[r²SCAN+rVV10] KLiSrI4 [P21/m]: nearest neighbours (Li–I) = 2.66 Å, nearest neighbours (Sr–I) = 3.27 Å, nearest neighbours (K–I) = 3.41 Å
[DFT-r2SCAN] Na3Ta2NbN6 [C2/m]: nearest neighbours (Ta–N) = 2.10 Å, nearest neighbours (Nb–N) = 2.11 Å, nearest neighbours (Na–N) = 2.49 Å
[DFT-r2SCAN] IrGa2Al6 [P-62m]: nearest neighbours (Ir–Al) = 2.53 Å, nearest neighbours (Ga–Al) = 2.59 Å
[r²SCAN+rVV10] Ba8Au3Zn [R-3m]: nearest neighbours (Ba–Au) = 3.25 Å, nearest neighbours (Ba–Zn) = 3.33 Å
[DFT-r2SCAN] U3Ta2NbC6 [C2/m]: nearest neighbours (Ta–C) = 2.25 Å, nearest neighbours (Nb–C) = 2.27 Å, nearest neighbours (U–C) = 2.44 Å
[DFT-r2SCAN] CaLaCuS3 [Pnma]: nearest neighbours (Cu–S) = 2.30 Å, nearest neighbours (La–S) = 2.87 Å, nearest neighbours (Ca–S) = 2.88 Å
[DFT-r2SCAN] SmHP4O12 [P-1]: nearest neighbours (H–O) = 1.00 Å, nearest neighbours (P–O) = 1.47 Å, nearest neighbours (Sm–O) = 2.33 Å
[DFT-r2SCAN] K4IrH6 [Im-3m]: nearest neighbours (Ir–H) = 1.69 Å, nearest neighbours (K–H) = 2.80 Å
[DFT-r2SCAN] Fr3Al2H9 [P63/mmc]: nearest neighbours (Al–H) = 1.69 Å, nearest neighbours (Fr–H) = 3.08 Å
[DFT-r2SCAN] AgCdVO4 [Pnma]: nearest neighbours (V–O) = 1.69 Å, nearest neighbours (Cd–O) = 2.24 Å, nearest neighbours (Ag–O) = 2.31 Å
[DFT-r2SCAN] La4Pt2O [I4/mmm]: nearest neighbours (La–O) = 2.47 Å, nearest neighbours (La–Pt) = 2.73 Å
[DFT-r2SCAN] YHO [R-3m]: nearest neighbours (Y–O) = 2.24 Å, nearest neighbours (Y–H) = 2.31 Å
[DFT-r2SCAN] Fe2Co4Ge2C [I4/mmm]: nearest neighbours (Co–C) = 1.89 Å, nearest neighbours (Fe–C) = 1.95 Å, nearest neighbours (Co–Ge) = 2.56 Å
[DFT-r2SCAN] ZrZn2Sn [P4/mmm]: nearest neighbours (Zn–Zn) = 2.95 Å, nearest neighbours (Zr–Sn) = 2.95 Å
[r²SCAN+rVV10] Ca4BiSbI2 [P2/m]: nearest neighbours (Ca–Sb) = 3.08 Å, nearest neighbours (Ca–Bi) = 3.11 Å, nearest neighbours (Ca–I) = 3.43 Å
[DFT-r2SCAN] Ca2Au3In6 [P-62m]: nearest neighbours (Au–In) = 2.65 Å, nearest neighbours (Ca–Au) = 3.46 Å
[DFT-r2SCAN] Hf5Ga [Cmmm]: nearest neighbours (Hf–Ga) = 3.06 Å, nearest neighbours (Hf–Hf) = 3.06 Å
[DFT-r2SCAN] HfFe6Zn6 [Immm]: nearest neighbours (Fe–Fe) = 2.42 Å, nearest neighbours (Fe–Zn) = 2.48 Å, nearest neighbours (Zn–Zn) = 2.57 Å, nearest neighbours (Hf–Zn) = 2.90 Å
[DFT-r2SCAN] Mg5Pt [Cmcm]: nearest neighbours (Mg–Pt) = 2.68 Å, nearest neighbours (Mg–Mg) = 2.95 Å
[DFT-r2SCAN] FrZnF3 [Pm-3m]: nearest neighbours (Zn–F) = 2.14 Å, nearest neighbours (Fr–F) = 3.02 Å
[DFT-r2SCAN] Cu13Zn3 [P-6m2]: nearest neighbours (Cu–Cu) = 2.53 Å, nearest neighbours (Cu–Zn) = 2.56 Å
[r²SCAN+rVV10] C7H5BrO3 [P-1]: nearest neighbours (H–O) = 0.99 Å, nearest neighbours (C–H) = 1.08 Å, nearest neighbours (C–O) = 1.25 Å, nearest neighbours (C–C) = 1.38 Å, nearest neighbours (C–Br) = 1.90 Å
[DFT-r2SCAN] MgAg6Au5 [C2/m]: nearest neighbours (Au–Au) = 2.82 Å, nearest neighbours (Mg–Au) = 2.84 Å, nearest neighbours (Ag–Ag) = 2.88 Å, nearest neighbours (Ag–Au) = 2.90 Å
[DFT-r2SCAN] BaCa2Si2 [P21/m]: nearest neighbours (Si–Si) = 2.64 Å, nearest neighbours (Ca–Si) = 2.93 Å, nearest neighbours (Ba–Si) = 3.42 Å